Computed values

hafnium tungsten selenide Hf9W4Se [P63/mmc] by r²SCAN => volume 20.3 Å³ per atom
cadmium zinc oxide Cd5ZnO6 [C2/m], Li interstitial defect by the study of a defect (r²SCAN, against HSE06's band edges) => defect's formation energy in mid-gap, under the growth that favours it 0.12 eV, interstitial's formation energy in mid-gap, from its element -1.65 eV
AgBHg2S4 [Pmn21] by HSE06 => calculated band gap 1.64 eV
zirconium aluminum silicide Zr4AlSi [I422], (110) face by RPBE (remark: on the second side of (110), with the saddle 2.04 eV below the gas) => barrier to splitting gaseous N2 in RPBE 0.00 eV
Mg2CdO3 [Immm] by r²SCAN => energy of formation -2.32 eV per atom
lead selenide Pb2Se5 [P1] by HSE06 => calculated band gap 0.71 eV
lead magnesium fluoride PbMgF6 [R-3] by G0W0 with the Bethe-Salpeter equation (from r²SCAN) => calculated optical gap by G0W0 and the Bethe-Salpeter equation 5.30 eV, energy of the lowest direct exciton by G0W0 and the Bethe-Salpeter equation 5.36 eV, calculated binding energy of the exciton that the optical gap counts 2.18 eV
SrV4O10 [P-1] by HSE06 (on a learned potential's structures, which DFT didn't relax again where its forces were small, with any size correction from that potential's own relaxations, and in HSE06's lattice) (remark: here with no correction for the supercell's size) => migration barrier for interstitial Cu along the easiest path, by HSE06 0.694 eV
Sr2NiSi [Amm2] by r²SCAN => energy of formation -0.33 eV per atom
SrTeO3 [P21/c] by a search for surface states (r²SCAN) => calculated reach of empty surface states into the gap 0.03 eV, calculated reach of filled surface states into the gap 0.00 eV, calculated part of the gap that surface states fill 0.03 eV
bismuth indium telluride BiInTe2 [R-3m] by r²SCAN => energy of formation -0.29 eV per atom
zirconium zinc carbide Zr3ZnC [Pm-3m] by r²SCAN => density 6.37 g/cm³, energy above competing phases 100 meV/atom, cohesive energy 5.73 eV/atom, states at Fermi level 0.47 per eV per atom
Ce4CuF24Na4Rb7 [P1] by r²SCAN+U (remark: the magnetic order is undecided) => net moment 0.10 μB per atom
scandium molybdenum oxide ScMoO4 [P-1], neutral O vacancy by r²SCAN => change of the net moment by a vacancy 2 μB
Cd2ZnSe2S [Cmc21] by r²SCAN => density 5.24 g/cm³, energy above competing phases 23 meV/atom, cohesive energy 2.75 eV/atom
scandium zirconium oxide Sc4ZrO [C2/c], (301) face by r²SCAN+rVV10 => work function 3.18 eV
MgTiN2 [R-3m], Na on Mg's site by a hydrogen-like model (on r²SCAN's band mass) (remark: a hydrogen-like estimate) => defect's acceptor level, above the valence-band top 0.00 eV, defect's deepest level, from the nearer band edge 0.00 eV
MgCd3Te4 [Amm2] by r²SCAN+rVV10 => calculated least direct gap 1.53 eV
Mg4SeTe3 [I-42m] by r²SCAN+rVV10 => volume 31.4 Å³ per atom
intermetallic Zr35Ti36MnAl36 [R-3m] by GGA-PBEsol => volume 17.9 Å³ per atom
LiSScSe [P3m1] by HSE06 => calculated least direct gap 3.32 eV, calculated band gap with spin-orbit coupling 2.50 eV
Ag2HgSiO4 [Fmm2], (010) surface by the study of adsorption in HSE06+D4 (starting from r²SCAN's structures) => adsorption energy of CO by HSE06+D4 -1.17 eV
scandium zirconium oxide Sc3ZrO [Cm] by r²SCAN => shear modulus 49 GPa, Young's modulus 124 GPa
B20 NiSi [P213], dilute As solute by r²SCAN => heat of solution of As 1.25 eV, heat of solution of As at saturation 1.34 eV, change of volume by one atom of As 5.7 Å³